Relaxed structures from a DFT study of one He atom in amorphous La2O3

They can include metastable forms, forms that only their symmetry keeps from distorting, and reference structures, such as a clean host or a free molecule. Many lattices were held, and may come from another functional. Learned potentials proposed many of the starting structures, and made any amorphous part.

A cell of the film with one added He (1 He, 42 La and 63 O atoms), relaxed in r2SCAN+rVV10:
106
Lattice="12.3345 0.0095 0.8775 -0.0024 11.913 -0.1963 0.8781 -0.1907 12.3965" pbc="T T T"
La 3.585 11.455 0.137
La 4.909 8.207 0.531
O 7.98 3.608 0.57
O 5.147 3.88 0.604
La 11.482 10.315 0.801
O 10.899 3.422 0.936
O 1.115 6.648 1.029
La 0.612 1.868 1.226
La 3.109 4.907 1.182
O 5.57 0.479 1.305
O 11.011 0.623 1.516
O 9.233 6.206 1.635
O 3.602 9.729 1.703
O 0.457 10.117 1.835
O 2.672 0.917 2.014
La 6.866 5.034 1.95
O 9.584 9.46 2.106
La 7.215 10.92 2.059
La 9.22 2.231 2.19
O 3.904 6.86 2.401
O 6.719 8.466 2.411
La 11.577 5.202 2.534
La 1.851 8.344 2.554
O 0.988 3.935 2.878
La 4.732 1.671 3.146
O 8.849 0.26 3.457
O 7.114 2.929 3.61
O 4.352 4.02 3.555
La 8.801 7.73 3.659
La 1.796 11.452 3.774
O 10.357 3.419 3.981
La 10.746 10.981 3.976
O 6.15 0.013 4.136
O 12.344 0.884 4.139
O 7.173 5.972 4.241
La 5.275 7.732 4.226
O 10.721 6.386 4.317
La 2.455 5.161 4.436
O 1.411 7.184 4.541
O 3.483 9.294 4.765
O 3.554 0.718 4.963
O 9.761 9.194 5.101
La 5.965 4.21 5.281
La 7.916 1.152 5.382
O 6.61 9.122 5.52
La 12.125 2.681 5.559
La 9.317 4.775 5.617
O 12.531 9.967 5.666
La 4.949 10.885 5.778
O 0.828 0.88 5.926
O 4.249 6.057 5.862
O 1.477 3.855 5.992
La 11.455 7.798 6.178
O 9.855 0.053 6.347
O 7.929 3.143 6.738
O 9.239 6.794 6.723
La 2.416 8.213 6.655
La 2.716 1.964 6.801
O 4.86 2.968 6.858
La 8.38 9.88 6.852
O 6.838 11.809 6.904
O 10.848 3.886 7.227
La 11.754 11.2 7.61
O 4.096 9.644 7.71
O 1.128 9.874 7.902
O 12.638 6.924 8.103
La 4.29 5.051 8.152
O 10.479 9.208 8.156
O 3.591 0.674 8.517
He 0.89 1.192 8.612
La 5.908 1.44 8.656
O 2.415 3.667 8.716
O 3.232 7.049 8.74
La 9.52 2.574 8.763
La 12.717 4.712 8.911
O 6.296 6.251 8.938
La 8.658 6.807 8.864
O 7.648 9.053 8.992
La 5.38 8.424 9.153
La 2.669 10.629 9.442
O 10.665 0.358 9.689
O 5.197 3.482 9.73
O 7.877 1.2 9.887
O 8.745 4.47 9.918
La 11.934 8.256 9.972
O 11.348 3.165 10.247
La 3.227 2.321 10.508
La 8.912 10.827 10.454
O 10.036 6.969 10.71
O 1.286 8.949 10.727
La 6.576 4.916 10.923
O 5.129 0.858 11.024
O 12.692 5.981 11.018
La 2.329 6.873 11.018
O 4.323 9.367 10.967
O 1.757 0.423 11.2
O 10.685 9.716 11.485
La 11.591 1.242 11.622
O 4.613 6.191 11.71
La 10.488 4.792 11.763
La 7.266 1.75 12.093
O 7.63 9.604 12.206
O 2.575 3.418 12.369
O 9.289 0.523 12.526
O 7.525 6.381 12.504
La 9.325 8.003 12.695

A cell of the film with one added He (1 He, 42 La and 63 O atoms), relaxed in r2SCAN+rVV10:
106
Lattice="12.3345 0.0095 0.8775 -0.0024 11.913 -0.1963 0.8781 -0.1907 12.3965" pbc="T T T"
La 4.857 8.028 0.409
O 5.204 3.676 0.498
O 8.104 3.64 0.672
O 11.067 2.999 0.91
La 11.465 10.15 0.907
O 1.156 6.616 0.954
La 0.909 1.713 1.081
La 3.157 4.811 1.179
O 5.767 0.471 1.491
O 9.44 6.209 1.596
O 3.596 9.614 1.626
La 6.688 4.951 1.938
O 2.857 0.792 2.032
O 0.378 9.925 2.024
La 9.293 2.276 2.246
O 9.55 9.452 2.196
La 7.367 10.845 2.183
O 3.981 6.788 2.37
La 11.713 5.12 2.464
La 1.899 8.213 2.522
O 6.823 8.488 2.618
O 1.125 3.875 2.854
La 4.793 1.647 3.22
O 4.524 4.082 3.355
O 9.044 0.287 3.488
O 7.165 2.898 3.638
La 8.905 7.596 3.587
O 12.277 0.831 3.82
La 1.868 11.388 3.757
O 10.403 3.515 3.917
O 7.118 6.006 4.225
La 10.787 10.869 4.164
O 6.296 -0.038 4.304
O 10.873 6.377 4.281
La 5.281 7.826 4.284
La 2.611 4.993 4.562
O 1.486 7.083 4.576
O 3.436 9.456 4.817
O 3.558 0.751 5.05
O 9.61 9.129 5.16
La 6.024 4.237 5.292
La 7.998 1.176 5.447
La 12.088 2.612 5.383
La 9.354 4.806 5.568
O 0.801 0.852 5.71
O 4.173 6.349 5.841
O 1.259 3.725 5.933
O 12.533 9.964 5.857
La 5.004 10.99 5.886
La 11.44 7.799 6.171
O 6.277 9.049 6.155
O 4.109 3.536 6.263
O 9.907 0.019 6.376
La 2.273 8.242 6.541
O 7.811 3.273 6.628
He 2.399 11.171 6.551
O 9.363 6.726 6.776
La 2.464 1.974 6.862
La 8.397 9.941 6.962
O 10.731 3.738 7.104
O 6.927 0.071 7.28
La 11.8 11.292 7.777
La 4.176 5.219 8.034
O 1.046 9.798 7.994
O 12.584 6.95 8.069
O 10.416 9.341 8.24
O 4.269 10.758 8.186
O 2.206 4.076 8.569
O 3.247 7.35 8.619
La 9.259 2.646 8.713
La 12.448 4.717 8.738
O 1.381 0.946 8.929
O 6.181 6.273 8.944
La 8.535 6.821 8.876
La 5.311 8.666 8.955
O 7.615 9.067 9.073
La 5.71 0.919 9.259
O 4.733 3.247 9.468
O 10.151 0.43 9.632
La 2.369 10.818 9.681
O 8.776 4.679 9.82
La 11.912 8.224 10.015
O 7.365 2.35 10.059
O 11.184 3.201 10.166
La 2.676 2.636 10.315
La 8.816 10.586 10.523
La 6.466 4.594 10.715
O 9.966 7.021 10.695
O 1.266 8.874 10.85
O 6.688 11.717 10.758
O 3.834 0.609 10.889
La 2.354 6.806 10.949
O 12.616 5.96 11.019
O 4.486 9.122 11.037
La 11.584 1.222 11.367
O 10.683 9.607 11.596
La 10.425 4.846 11.688
O 4.536 5.923 11.656
O 0.931 0.025 11.784
La 7.616 1.657 12.26
O 2.447 3.521 12.37
O 7.613 9.465 12.408
La 4.908 11.13 12.43
O 7.512 6.201 12.457
O 9.64 0.491 12.739
La 9.294 7.898 12.736

A cell of the film with one added He (1 He, 42 La and 63 O atoms), relaxed in r2SCAN+rVV10:
106
Lattice="12.3345 0.0095 0.8775 -0.0024 11.913 -0.1963 0.8781 -0.1907 12.3965" pbc="T T T"
O 5.226 3.721 0.506
La 4.877 8.083 0.459
O 8.127 3.643 0.646
O 11.067 3.076 0.892
O 1.178 6.614 0.949
La 11.467 10.199 0.877
La 0.922 1.741 1.085
La 3.19 4.862 1.16
O 5.732 0.473 1.478
O 9.415 6.216 1.58
O 3.499 9.623 1.566
La 6.734 4.958 1.937
O 2.837 0.791 1.994
O 0.319 9.886 1.995
La 9.307 2.283 2.246
O 9.533 9.469 2.164
La 7.361 10.882 2.175
O 4 6.83 2.409
La 11.733 5.118 2.464
La 1.862 8.201 2.518
O 6.769 8.575 2.703
O 1.126 3.828 2.827
La 4.739 1.644 3.188
O 4.526 4.067 3.335
O 9.022 0.311 3.508
O 7.237 2.957 3.626
La 8.879 7.605 3.558
La 1.829 11.34 3.721
O 12.246 0.81 3.78
O 10.439 3.512 3.907
O 7.09 6.046 4.218
O 10.838 6.387 4.25
La 10.746 10.851 4.158
O 6.258 -0.001 4.33
La 5.254 7.836 4.34
La 2.591 4.92 4.53
O 1.445 7.009 4.546
O 3.375 9.448 4.838
O 3.49 0.713 4.945
O 9.486 9.149 5.158
La 6.013 4.234 5.267
La 12.088 2.566 5.393
La 7.985 1.176 5.47
La 9.333 4.777 5.524
O 0.782 0.758 5.696
O 4.163 6.276 5.806
O 12.453 9.917 5.801
O 1.248 3.699 5.9
La 4.937 11.082 5.88
La 11.378 7.796 6.154
O 4.163 3.426 6.274
O 9.883 0.016 6.385
La 2.223 8.12 6.477
O 6.064 9.046 6.474
O 7.79 3.269 6.645
O 9.314 6.708 6.714
La 2.492 1.815 6.898
La 8.343 9.945 7
O 10.72 3.734 7.078
O 6.911 0.047 7.306
He 3.66 9.695 7.717
La 11.786 11.274 7.764
O 1.128 9.801 7.895
O 3.863 0.109 7.997
La 4.168 5.106 8.013
O 12.517 6.925 8.05
O 10.411 9.286 8.2
O 2.209 3.968 8.513
O 3.263 7.243 8.585
La 9.262 2.668 8.716
La 12.465 4.674 8.688
O 1.113 0.911 8.945
O 6.241 6.239 8.914
La 8.661 6.811 8.861
La 5.422 8.412 8.928
O 7.657 9.001 9.128
La 5.7 1.083 9.225
O 10.087 0.436 9.63
O 4.721 3.352 9.593
La 2.303 10.995 9.598
O 8.846 4.717 9.825
La 11.959 8.238 10.002
O 7.39 2.458 10.091
O 11.202 3.211 10.145
La 2.631 2.662 10.335
La 8.774 10.612 10.543
O 10.053 7.017 10.715
La 6.525 4.661 10.751
O 1.292 8.962 10.799
O 6.679 -0.14 10.926
O 3.796 0.649 10.919
La 2.404 6.9 10.944
O 4.537 9.169 10.907
O 12.71 5.986 11.015
La 11.533 1.23 11.352
O 10.703 9.632 11.551
O 0.933 0.07 11.744
La 10.504 4.84 11.702
O 4.592 6.032 11.681
La 7.6 1.674 12.265
O 2.481 3.561 12.364
O 7.625 9.486 12.432
La 4.889 11.144 12.356
O 7.529 6.253 12.486
La 9.327 7.917 12.708
O 9.591 0.463 12.783

A cell of the film (42 La and 63 O atoms), relaxed in r2SCAN+rVV10:
105
Lattice="12.3345 0.0095 0.8775 -0.0024 11.913 -0.1963 0.8781 -0.1907 12.3965" pbc="T T T"
La 3.591 11.434 0.142
O 7.99 3.593 0.549
La 4.912 8.196 0.541
O 5.156 3.878 0.607
La 11.458 10.322 0.802
O 10.91 3.442 0.932
O 1.117 6.643 1.029
La 3.116 4.908 1.179
O 5.543 0.47 1.306
La 0.619 1.889 1.253
O 11.031 0.643 1.494
O 9.227 6.198 1.64
O 3.594 9.719 1.71
O 0.453 10.119 1.828
O 2.663 0.902 2.01
La 6.883 5.021 1.951
La 7.229 10.941 2.032
O 9.581 9.458 2.108
La 9.231 2.22 2.166
O 3.9 6.856 2.408
O 6.719 8.46 2.408
La 11.568 5.21 2.538
La 1.843 8.341 2.554
O 0.978 3.923 2.878
La 4.724 1.665 3.149
O 8.864 0.263 3.454
O 7.11 2.93 3.597
O 4.341 4.011 3.554
La 8.788 7.739 3.671
La 1.799 11.443 3.774
O 10.35 3.416 3.982
La 10.752 10.978 3.986
O 6.155 0.022 4.131
O 12.35 0.884 4.155
O 7.167 5.967 4.241
La 5.274 7.731 4.226
O 10.712 6.391 4.32
La 2.449 5.157 4.431
O 1.405 7.181 4.54
O 3.482 9.296 4.764
O 3.544 0.715 4.967
O 9.76 9.2 5.108
La 5.955 4.203 5.275
La 7.922 1.156 5.373
O 6.617 9.121 5.514
La 12.111 2.68 5.575
La 9.305 4.779 5.612
O 12.53 9.968 5.663
La 4.953 10.887 5.774
O 4.244 6.052 5.861
O 0.812 0.888 5.961
O 1.469 3.857 5.989
La 11.45 7.799 6.183
O 9.86 0.059 6.355
O 7.925 3.14 6.739
O 9.22 6.804 6.713
La 2.421 8.208 6.654
La 2.703 1.963 6.815
O 4.856 2.968 6.859
La 8.38 9.885 6.858
O 6.84 11.813 6.897
O 10.839 3.903 7.227
La 11.754 11.198 7.62
O 4.103 9.643 7.707
O 1.133 9.865 7.895
O 12.639 6.93 8.103
La 4.3 5.053 8.155
O 10.478 9.197 8.158
O 3.603 0.669 8.507
La 5.918 1.442 8.649
O 2.421 3.665 8.715
O 3.235 7.048 8.741
La 9.528 2.582 8.762
La 12.728 4.722 8.91
O 6.3 6.256 8.943
La 8.663 6.815 8.861
O 7.65 9.061 8.997
La 5.385 8.43 9.16
La 2.667 10.635 9.426
O 10.698 0.37 9.707
O 5.211 3.479 9.727
O 7.889 1.2 9.894
O 8.754 4.474 9.911
La 11.935 8.256 9.977
O 11.369 3.185 10.233
La 3.237 2.322 10.502
La 8.914 10.837 10.48
O 10.038 6.965 10.713
O 1.28 8.97 10.732
La 6.589 4.912 10.923
O 5.119 0.84 11.02
O 12.704 5.997 11.021
La 2.34 6.9 11.022
O 4.309 9.346 10.974
O 1.689 0.469 11.082
O 10.674 9.701 11.491
La 11.677 1.275 11.591
O 4.617 6.184 11.713
La 10.497 4.796 11.76
La 7.254 1.742 12.099
O 7.617 9.589 12.202
O 2.595 3.396 12.378
O 7.528 6.371 12.507
O 9.214 0.459 12.598
La 9.319 7.994 12.7

A cell of the film (42 La and 63 O atoms), relaxed in r2SCAN+rVV10:
105
Lattice="12.3345 0.0095 0.8775 -0.0024 11.913 -0.1963 0.8781 -0.1907 12.3965" pbc="T T T"
La 4.857 8.071 0.404
O 5.216 3.716 0.512
O 8.117 3.647 0.652
O 11.063 3.052 0.9
O 1.17 6.615 0.949
La 11.484 10.166 0.883
La 0.915 1.717 1.1
La 3.182 4.848 1.183
O 5.743 0.476 1.478
O 3.512 9.608 1.545
O 9.417 6.211 1.586
La 6.725 4.96 1.942
O 2.845 0.789 2.006
O 0.338 9.888 2.013
O 9.55 9.463 2.175
La 7.373 10.88 2.173
La 9.298 2.284 2.25
O 4.015 6.819 2.386
La 11.742 5.099 2.47
La 1.881 8.198 2.522
O 6.8 8.571 2.711
O 1.132 3.848 2.869
La 4.757 1.642 3.2
O 4.508 4.06 3.364
O 9.04 0.305 3.507
O 7.221 2.944 3.625
La 8.899 7.596 3.563
La 1.843 11.343 3.739
O 12.274 0.803 3.823
O 10.448 3.494 3.922
O 7.11 6.033 4.218
La 10.761 10.845 4.16
O 6.282 -0.002 4.313
O 10.861 6.375 4.264
La 5.268 7.809 4.317
La 2.589 4.928 4.57
O 1.483 7.029 4.573
O 3.388 9.445 4.798
O 3.511 0.712 4.975
O 9.525 9.133 5.166
La 6.011 4.231 5.285
La 12.109 2.564 5.419
La 7.995 1.175 5.467
La 9.351 4.776 5.538
O 0.815 0.761 5.735
O 4.232 6.227 5.805
O 12.479 9.917 5.827
La 4.961 11.036 5.859
O 1.292 3.657 5.952
La 11.405 7.783 6.164
O 4.201 3.384 6.349
O 9.897 0.008 6.386
O 6.084 9.016 6.43
La 2.243 8.212 6.503
O 7.812 3.27 6.645
O 9.342 6.698 6.747
La 2.523 1.785 6.928
La 8.363 9.942 6.991
O 10.743 3.729 7.089
O 6.924 0.041 7.296
La 11.783 11.275 7.771
O 3.892 11.71 7.847
O 1.109 9.811 7.915
La 4.175 5.131 8.03
O 12.556 6.935 8.06
O 10.404 9.3 8.218
O 2.217 4.041 8.58
O 3.265 7.312 8.564
La 9.264 2.67 8.723
La 12.473 4.681 8.711
O 6.202 6.296 8.949
La 8.611 6.826 8.872
La 5.373 8.506 8.872
O 1.206 0.954 8.983
O 7.631 9.034 9.108
La 5.695 1.046 9.223
O 10.112 0.436 9.636
O 4.726 3.325 9.576
La 2.35 10.941 9.609
O 8.817 4.717 9.824
La 11.94 8.233 10.005
O 7.381 2.436 10.078
O 11.195 3.213 10.158
La 2.639 2.667 10.357
La 8.783 10.61 10.538
La 6.504 4.648 10.749
O 10.019 7.028 10.712
O 1.288 8.915 10.804
O 6.683 -0.143 10.921
O 3.812 0.652 10.911
La 2.379 6.855 10.936
O 4.526 9.197 10.897
O 12.668 5.981 11.018
La 11.555 1.227 11.365
O 10.699 9.63 11.566
La 10.477 4.848 11.701
O 4.562 5.994 11.675
O 0.932 0.051 11.78
La 7.603 1.676 12.261
O 2.451 3.553 12.402
O 7.619 9.481 12.426
La 4.899 11.149 12.367
O 7.519 6.246 12.482
La 9.316 7.918 12.72
O 9.596 0.474 12.777

A cell of the film with one added He (1 He, 42 La and 63 O atoms), relaxed in r2SCAN+rVV10:
106
Lattice="12.0171 0.1609 -0.1088 0.163 12.4948 -0.0899 -0.1072 -0.0915 12.3697" pbc="T T T"
O 11.37 2.491 0.012
O 3.122 10.248 0.164
O 12.028 11.84 0.246
O 5.255 2.855 0.328
O 5.92 12.34 0.321
O 9.003 12.447 0.32
O 2.59 0.735 0.428
O 9.813 9.06 0.647
La 3.452 7.801 0.71
O 6.444 8.769 0.722
O 8.158 2.961 0.989
La 11.569 7.225 1.022
O 8.13 6.11 1.143
O 11.093 4.862 1.604
O 4.411 5.449 1.664
La 10.508 10.839 1.843
La 1.85 11.603 1.875
La 4.173 1.625 1.968
La 6.621 4.437 1.965
La 5.446 10.592 2.005
La 11.908 2.539 2.228
O 1.649 6.838 2.306
La 8.242 8.177 2.297
O 0.579 9.573 2.262
La 8.099 1.027 2.441
O 7.874 10.733 2.408
O 3.891 8.8 2.803
O 2.327 2.725 2.951
O 6.19 2.311 3.099
La 2.672 5.071 3.214
O 10.347 7.373 3.168
O 3.861 12.18 3.163
O 9.964 2.23 3.437
O 0.314 0.359 3.635
La 10.085 4.965 3.708
La 1.796 8.544 3.934
O 7.731 4.758 4.196
O 10.206 10.532 4.197
O 5.716 10.37 4.259
O 0.349 4.141 4.513
He 4.616 3.868 4.634
O 7.589 8.111 4.58
O 8.034 0.494 4.681
La 5.044 8.227 4.864
O 3.332 6.463 4.966
La 7.883 10.684 4.971
La 10.462 0.304 5.237
La 1.519 2.096 5.261
La 10.412 8.407 5.294
La 6.975 2.64 5.366
La 4.378 11.744 5.566
O 10.22 6.053 5.805
O 0.583 7.748 5.823
O 3.252 9.571 5.785
La 7.763 6.199 6.214
La 0.616 5.468 6.495
O 5.461 1.21 6.554
O 11.688 1.756 6.626
O 2.598 3.722 6.608
O 2.573 0.609 6.726
O 6.185 4.455 6.746
O 9.264 11.717 6.821
O 6.337 10.86 6.943
O 5.705 7.404 7.047
O 0.084 10.605 7.085
La 4.092 5.585 7.229
O 8.327 2.34 7.32
O 8.913 8.479 7.304
La 1.73 8.963 7.64
La 7.29 0.256 8.06
La 3.934 2.113 8.111
O 2.139 6.626 8.14
La 10.397 3.102 8.25
La 0.912 -0.034 8.378
O 11.594 5.168 8.44
O 8.544 5.39 8.368
La 6.603 9.124 8.406
La 10.222 10.37 8.378
La 6.992 3.811 8.96
O 4.531 4.215 9.102
La 9.878 7.03 9.168
O 11.856 8.513 9.17
O 5.924 1.587 9.543
O 2.328 10.474 9.47
O 11.806 1.822 9.552
O 2.724 0.952 9.761
O 11.622 11.524 9.777
O 8.647 11.665 9.808
La 1.009 6.059 10.168
O 8.091 8.428 10.166
O 5.869 10.477 10.156
O 8.926 2.585 10.291
La 3.99 11.625 10.916
La 10.284 0.563 11.136
O 6.813 4.629 11.194
O 10.713 6.134 11.216
La 0.822 9.833 11.172
La 1.36 2.113 11.336
O 1.991 4.288 11.295
O 4.601 6.809 11.302
La 4.311 4.528 11.427
La 6.875 6.95 11.583
La 6.846 1.621 11.671
La 7.692 10.485 11.68
O 1.26 7.617 11.925
La 9.564 4.198 12.108

A cell of the film with one added He (1 He, 42 La and 63 O atoms), relaxed in r2SCAN+rVV10:
106
Lattice="12.0171 0.1609 -0.1088 0.163 12.4948 -0.0899 -0.1072 -0.0915 12.3697" pbc="T T T"
O 11.362 2.499 0.003
O 3.124 10.246 0.184
O 12.021 11.817 0.244
O 5.242 2.854 0.316
O 9.004 12.451 0.332
O 2.583 0.719 0.414
O 5.921 12.356 0.35
La 3.461 7.793 0.705
O 6.445 8.772 0.714
O 9.823 9.055 0.653
O 8.139 2.96 0.979
La 11.576 7.214 1.029
O 8.126 6.117 1.126
O 11.056 4.874 1.598
O 4.43 5.467 1.632
La 10.508 10.835 1.856
La 1.832 11.607 1.879
La 4.168 1.609 1.952
La 6.618 4.449 1.96
La 5.44 10.582 2.01
La 11.891 2.574 2.224
O 1.671 6.789 2.318
La 8.246 8.174 2.293
O 0.596 9.564 2.298
La 8.066 1.034 2.428
O 7.884 10.721 2.405
O 3.92 8.773 2.809
O 2.324 2.725 2.928
O 6.142 2.356 3.109
La 2.746 5.046 3.221
O 10.354 7.385 3.171
O 3.843 12.172 3.173
O 9.913 2.258 3.44
O 0.261 0.42 3.589
La 10.077 4.973 3.716
La 1.834 8.493 3.934
O 7.726 4.789 4.189
O 10.217 10.573 4.209
O 5.727 10.372 4.26
O 0.339 4.127 4.51
O 7.618 8.127 4.587
O 7.991 0.504 4.665
He 1.411 11.004 4.805
La 5.074 8.225 4.878
O 3.362 6.456 4.962
La 7.898 10.686 4.973
La 10.411 0.39 5.211
La 1.531 2.095 5.245
La 10.435 8.425 5.291
La 6.941 2.664 5.354
La 4.394 11.735 5.579
O 10.229 6.07 5.807
O 0.602 7.742 5.824
O 3.315 9.531 5.833
La 7.776 6.212 6.216
La 0.616 5.46 6.491
O 5.458 1.206 6.561
O 11.694 1.769 6.617
O 2.62 3.721 6.573
O 2.566 0.59 6.715
O 6.175 4.461 6.727
O 9.283 11.752 6.819
O 6.36 10.866 6.947
O 5.731 7.399 7.064
O 0.107 10.567 7.122
La 4.097 5.587 7.222
O 8.335 2.356 7.287
O 8.928 8.49 7.304
La 1.748 8.949 7.658
La 7.303 0.272 8.051
La 3.93 2.107 8.105
O 2.135 6.607 8.142
La 10.398 3.104 8.248
La 0.907 -0.042 8.375
O 11.596 5.163 8.437
O 8.548 5.393 8.366
La 6.606 9.134 8.415
La 10.226 10.376 8.374
La 6.991 3.816 8.949
O 4.533 4.209 9.09
La 9.882 7.036 9.17
O 11.858 8.504 9.19
O 5.922 1.595 9.531
O 11.802 1.817 9.547
O 2.332 10.468 9.488
O 2.719 0.946 9.755
O 11.62 11.524 9.783
O 8.643 11.671 9.811
La 1.006 6.053 10.172
O 8.097 8.434 10.168
O 5.867 10.477 10.174
O 8.913 2.578 10.276
La 3.978 11.617 10.924
La 10.28 0.561 11.138
O 6.813 4.631 11.179
O 10.714 6.131 11.215
La 0.814 9.824 11.178
La 1.356 2.107 11.331
O 1.992 4.28 11.29
O 4.596 6.815 11.282
La 4.311 4.529 11.413
La 6.869 6.955 11.573
La 6.836 1.621 11.657
La 7.697 10.486 11.688
O 1.262 7.608 11.937
La 9.548 4.204 12.097

A cell of the film with one added He (1 He, 42 La and 63 O atoms), relaxed in r2SCAN+rVV10:
106
Lattice="12.0171 0.1609 -0.1088 0.163 12.4948 -0.0899 -0.1072 -0.0915 12.3697" pbc="T T T"
O 11.361 2.493 0.008
O 3.13 10.249 0.181
O 12.02 11.836 0.249
O 5.251 2.862 0.325
O 5.909 12.355 0.334
O 8.991 12.458 0.32
O 2.58 0.728 0.421
O 9.825 9.053 0.648
La 3.459 7.794 0.715
O 6.446 8.767 0.721
O 8.145 2.964 0.994
La 11.582 7.216 1.028
O 8.13 6.113 1.136
O 11.08 4.86 1.601
O 4.424 5.467 1.65
La 10.506 10.835 1.844
La 1.843 11.6 1.879
La 4.167 1.622 1.955
La 6.618 4.447 1.972
La 5.444 10.587 2.001
La 11.907 2.549 2.221
O 1.668 6.807 2.327
La 8.248 8.175 2.293
O 0.588 9.562 2.27
La 8.079 1.032 2.436
O 7.884 10.729 2.395
O 3.905 8.793 2.81
O 2.327 2.733 2.935
O 6.149 2.346 3.117
La 2.731 5.061 3.237
O 10.352 7.371 3.169
O 3.854 12.18 3.162
O 9.958 2.207 3.422
O 0.322 0.372 3.636
La 10.09 4.969 3.71
La 1.812 8.532 3.938
O 7.741 4.76 4.196
O 10.215 10.541 4.197
O 5.723 10.384 4.251
O 0.34 4.131 4.512
O 7.596 8.114 4.579
O 8.013 0.501 4.672
La 5.06 8.244 4.88
O 3.36 6.477 4.974
La 7.895 10.685 4.967
La 10.452 0.331 5.22
La 1.523 2.094 5.247
La 10.425 8.412 5.294
La 6.944 2.65 5.363
La 4.379 11.756 5.545
O 10.225 6.059 5.806
O 0.593 7.742 5.824
O 3.265 9.582 5.798
La 7.768 6.199 6.207
La 0.615 5.462 6.495
O 5.452 1.195 6.561
O 11.685 1.764 6.621
O 2.616 3.731 6.578
O 2.563 0.611 6.717
O 6.169 4.453 6.726
O 9.284 11.738 6.819
O 6.386 10.833 6.928
O 5.72 7.401 7.056
O 0.094 10.587 7.096
La 4.093 5.59 7.223
O 8.317 2.347 7.312
O 8.928 8.477 7.304
La 1.732 8.96 7.649
La 7.299 0.258 8.05
La 3.926 2.115 8.108
O 2.134 6.619 8.14
La 10.391 3.102 8.247
He 4.423 11.775 8.289
La 0.901 -0.032 8.375
O 11.595 5.16 8.439
O 8.544 5.386 8.36
La 6.617 9.12 8.411
La 10.222 10.371 8.375
La 6.987 3.811 8.953
O 4.53 4.212 9.095
La 9.882 7.025 9.167
O 11.857 8.509 9.18
O 5.921 1.587 9.537
O 11.795 1.821 9.549
O 2.319 10.467 9.491
O 2.706 0.961 9.762
O 11.616 11.523 9.779
O 8.642 11.663 9.805
La 1.009 6.057 10.17
O 8.104 8.426 10.168
O 5.865 10.46 10.178
O 8.915 2.583 10.289
La 3.978 11.624 10.938
La 10.279 0.563 11.137
O 6.814 4.634 11.183
O 10.718 6.129 11.216
La 0.812 9.827 11.176
La 1.353 2.115 11.333
O 1.993 4.288 11.293
O 4.598 6.814 11.294
La 4.311 4.532 11.42
La 6.872 6.954 11.578
La 6.841 1.625 11.664
La 7.694 10.484 11.681
O 1.264 7.61 11.935
La 9.553 4.202 12.106

A cell of the film with one added He (1 He, 42 La and 63 O atoms), relaxed in r2SCAN+rVV10:
106
Lattice="12.0171 0.1609 -0.1088 0.163 12.4948 -0.0899 -0.1072 -0.0915 12.3697" pbc="T T T"
O 11.386 2.489 0.012
O 3.137 10.247 0.158
O 12.048 11.839 0.25
O 5.272 2.86 0.341
O 5.937 12.345 0.326
O 9.018 12.453 0.325
O 2.602 0.732 0.433
O 9.832 9.066 0.647
La 3.461 7.797 0.726
O 6.465 8.779 0.754
O 8.167 2.96 1.009
La 11.594 7.216 1.029
O 8.163 6.111 1.186
O 11.109 4.854 1.607
O 4.443 5.455 1.686
La 10.533 10.845 1.844
La 1.875 11.59 1.879
La 4.18 1.628 1.971
La 6.638 4.44 1.993
La 5.463 10.601 2.009
La 11.924 2.53 2.228
O 1.677 6.809 2.326
La 8.281 8.193 2.315
O 0.599 9.558 2.253
La 8.099 1.023 2.449
O 7.896 10.753 2.416
O 3.886 8.824 2.803
O 2.336 2.724 2.95
O 6.172 2.338 3.131
La 2.727 5.055 3.241
O 10.385 7.376 3.178
O 3.876 12.188 3.174
O 9.981 2.198 3.429
O 0.337 0.348 3.638
La 10.108 4.968 3.71
La 1.805 8.533 3.94
O 7.761 4.753 4.215
O 10.225 10.53 4.198
O 5.736 10.376 4.261
O 0.355 4.125 4.525
O 7.633 8.118 4.585
O 8.037 0.501 4.686
La 5.064 8.231 4.85
O 3.353 6.471 4.975
La 7.902 10.691 4.977
La 10.477 0.309 5.235
La 1.541 2.088 5.258
La 10.43 8.41 5.307
La 6.967 2.641 5.38
La 4.392 11.741 5.574
O 10.242 6.059 5.806
O 0.6 7.743 5.836
O 3.265 9.569 5.786
La 7.785 6.197 6.208
La 0.63 5.464 6.497
O 5.475 1.199 6.575
O 11.707 1.752 6.626
O 2.639 3.728 6.576
O 2.59 0.609 6.733
O 6.19 4.457 6.749
O 9.284 11.716 6.824
O 6.358 10.857 6.948
O 5.722 7.424 6.994
O 0.105 10.596 7.09
La 4.107 5.582 7.212
O 8.335 2.334 7.331
O 8.922 8.471 7.324
La 1.754 8.957 7.643
La 7.306 0.248 8.072
La 3.953 2.115 8.118
O 2.162 6.62 8.147
La 10.411 3.099 8.249
La 0.929 -0.037 8.381
O 11.62 5.158 8.444
O 8.589 5.357 8.35
La 6.624 9.12 8.399
La 10.248 10.365 8.381
La 7.016 3.803 8.97
O 4.543 4.213 9.109
He 6.146 6.411 9.215
La 9.888 7.017 9.178
O 11.867 8.503 9.176
O 2.349 10.467 9.473
O 5.943 1.589 9.552
O 11.822 1.82 9.554
O 2.74 0.949 9.765
O 11.644 11.52 9.78
O 8.674 11.651 9.814
La 1.027 6.053 10.172
O 8.088 8.403 10.18
O 5.894 10.484 10.152
O 8.937 2.577 10.3
La 4.007 11.622 10.916
La 10.303 0.559 11.139
O 6.845 4.631 11.204
O 10.725 6.127 11.224
La 0.84 9.827 11.177
La 1.377 2.111 11.339
O 2.012 4.286 11.305
O 4.623 6.805 11.348
La 4.331 4.527 11.436
La 6.902 6.95 11.641
La 6.863 1.624 11.681
La 7.712 10.485 11.681
O 1.273 7.609 11.933
La 9.578 4.191 12.119
